At the r2SCAN level, hydrogen at an interstitial site in alpha-quartz silica (P3221) (charge -1, C1 symmetry) shows a bond length r(H–Si) in the defect centre of 1.512 Å and a total spin magnetic moment of 0 Bohr magnetons.